Computed values

We ran HISS+SOC on In3P2Sb(110) surface (Cmc21, orthorhombic) (4.2 Å thick film) and found that its ionization potential is 6.0 eV.
When α-cristobalite silica(101) surface (4.1 Å thick film) is calculated with PBEsol, the ionization potential is 8.3 eV. Measurements on SiO2 (amorphous) find an ionisation energy of 9.4 eV.
We ran HSE06 on Zn2BeSTe2(10-10) surface (P63mc, hexagonal) (3.5 Å thick film) and found that its ionization potential is 5.7 eV.
When BiMgRb(100) surface (P4/nmm, tetragonal) (4.9 Å thick film) is calculated with WC, the ionization potential is 2.9 eV.